First-principles data

- oxygen vacancy in a metal-insulator-metal structure with amorphous Al₂O₃ and W(110) electrodes, distance to the outermost electrode plane 5.8 Å, interface 1, in am-Al₂O₃, coordination 4 Al, sheet density 8.8×10¹³ cm⁻²: DFT-HSE06 (remark: one site in one model; another charge is nearly as low) minimum Al-Al distance across the vacant site 2.55 Å